{"compound": "low-density a-InGaZnO4 (ρ = 5.24 g/cm³)", "system": "In atom (with a share of the trapped electrons; neighbours O at 2.09, 2.14 and 2.18 Å; nearest metal In at 2.90 Å; 3.9 Å from the defect) at an O vacancy holding one H (charge -1; as H on metal; the missing O was bonded to 2 Ga and 1 Zn; nearest metals Ga at 1.8 Å, Ga at 1.9 Å, Zn at 2.4 Å, Zn at 3.1 Å and Zn at 3.3 Å)", "method": "HSE06 ΔSCF on r2SCAN geometries", "remark": "not checked against measurements; a learned potential made the glass; metals trap two of the electrons, and in HSE06 such forms are almost never as stable as charge +1; without the cell's charged background, about 0.2 eV higher per unit of positive charge", "core-level In 3d binding-energy shift (relative to its element's mean in the defect-free film) [eV]": -0.59}